According to r²SCAN, a (11-20)-oriented surface of rhombohedral AgAtCd26Se26 (space group R3m, No. 160) has a γ_surf of 0.34 J/m².
At the r²SCAN level, a (11-23)-oriented surface of rhombohedral CoMo3Ti4 (space group R-3m, No. 166) shows a γ_surf of 2.50 J/m².
At the r2SCAN+rVV10 level, a (11-20)-oriented surface of rhombohedral La3STe3 (space group R3c, No. 161) shows a γ_surf of 0.66 J/m².
At the r²SCAN level, a (0001)-oriented surface of hexagonal B8Ga4Ti7 (space group P-6m2, No. 187) shows a γ_surf of 0.94 J/m².
According to r²SCAN, a (10-12)-oriented surface of hexagonal Fe3Mn3Ru2Sc2Zr2 (space group P-6m2, No. 187) has a γ_surf of 2.11 J/m².
At the r2SCAN+rVV10 level, the (01-13) surface of PtSnS4 (space group P-3m1) shows a γ_surf of 0.71 J/m².
At the r²SCAN level, a (011)-oriented surface of orthorhombic AsHfSi (space group Pnma, No. 62) shows a γ_surf of 1.25 J/m².
According to r2SCAN+U+rVV10, a (001)-oriented surface of triclinic Co5Na2O10 (space group P-1, No. 2) (remark: may be polar) has a γ_surf of 1.05 J/m².
At the r²SCAN level, a (0001)-oriented surface of trigonal Ag3O (space group P-31m, No. 162) shows a γ_surf of 0.95 J/m².
At the r2SCAN+rVV10 level, a (010)-oriented surface of orthorhombic I7Nb3 (space group Cmce, No. 64) shows a γ_surf of 0.14 J/m².
According to r²SCAN, the (114) surface of Ir8ZnGa5As (space group P4mm) has a γ_surf of 1.55 J/m².
According to r²SCAN, the (001) surface of Fe2Co3Pd6Sn (space group P4/mmm) has a γ_surf of 1.47 J/m².